DFT results

rhombohedral bismuth iron aluminum oxide Bi2FeAlO6 (space group R3) by LDA (remark: not the ground state; doubtful: it includes the strain energy of another functional's geometry) => formation energy -1.81 eV atom⁻¹
tetragonal zirconium chromium nitride ZrCrN2 (space group P4/mmm) by SevenNet-l3i5 (machine-learned potential) => formation energy -0.96 eV atom⁻¹
Hf2GeSiO8 (space group P3m1) by PBEsol => formation energy -2.69 eV atom⁻¹
tetragonal NbZrCN (space group P4/mmm) by PBE => formation energy -1.05 eV atom⁻¹
Si4C3Ge (space group Cm) by optB88-vdW => formation energy 0.60 eV atom⁻¹
Cd3HgSe2Te2 (space group Pmm2) by PBE => formation energy -0.43 eV atom⁻¹
hexagonal ordered W0.5Mo0.5N (space group P-6m2) by PBEsol => formation energy -0.53 eV atom⁻¹
trigonal Sn3S2Se (space group P-3m1) by PBEsol => formation energy -0.45 eV atom⁻¹
tetragonal ScSbGe2Te2 (space group P4mm) by PET-OMat-S (machine-learned potential) => formation energy -0.31 eV atom⁻¹
orthorhombic ordered Cd0.5Zn0.5Se0.5Te0.5 (space group Pmm2) by r2SCAN+D3(BJ) (remark: doubtful: it includes the strain energy of another functional's geometry) => formation energy -0.43 eV atom⁻¹
monoclinic lanthanum lutetium scandium oxide La2LuScO6 (space group Cm) by PBE => formation energy -3.48 eV atom⁻¹
orthorhombic ordered Na0.5Li0.5TaO3 (space group Amm2) by MACE-MPA-0 (machine-learned potential) => formation energy -2.79 eV atom⁻¹
ZrTiSi2 (space group P21/m) by PBE (remark: doubtful: it includes the strain energy of another functional's geometry) => formation energy -0.83 eV atom⁻¹
trigonal Al4InBN6 (space group P3m1) by SevenNet-0 (machine-learned potential) => formation energy -0.91 eV atom⁻¹
trigonal ordered In0.5Ga0.5Se0.75Te0.25 (space group P3m1) by MACE-MPA-0 (machine-learned potential) (remark: doubtful: it includes the strain energy of another functional's geometry) => formation energy -0.47 eV atom⁻¹
ScB3N4 (space group P-6m2) by PET-OMat-S (machine-learned potential) (remark: doubtful: it includes the strain energy of another functional's geometry) => formation energy 0.13 eV atom⁻¹